OH-terminated m-ZrO2(-111) (4.5 bridging OH nm⁻²), surface Zr atom (bonded to 6 O; 1.3 Å below the adsorbate-free surface's top heavy atom) beside the adsorbed product of the step O-H* + (O)2Zr(NMe2)2* → (O)3Zr(NMe2)* + HNMe2 (earlier: Zr(NMe2)4 binds at O-H and loses NMe2 as HNMe2, then the grafted group loses NMe2 as HNMe2 to another O-H), coverage 0.75 per nm² by HSE06 ΔSCF on r2SCAN+rVV10 geometries (remark: its lab check passed, but had no case like this; its calibration, in a metal, may not carry over; the product may have lower forms; less sure, as electrons probably drifted into a level that the hole pulls down; less sure for a transition metal in a compound) => core-level Zr 3d5/2 binding energy (from the vacuum level of the adsorbate-free surface, calibrated to one measured line) 186.48 eV